Simulation summary

[ωB97X-D3(BJ)] gaseous Sn(hmds)(OH)⁻, doublet, anion of: (bis(trimethylsilyl)amido)(hydroxo)tin: Sn-N distance = 2.206 Å, Sn-O distance = 2.077 Å, N-Sn-O angle = 92 degrees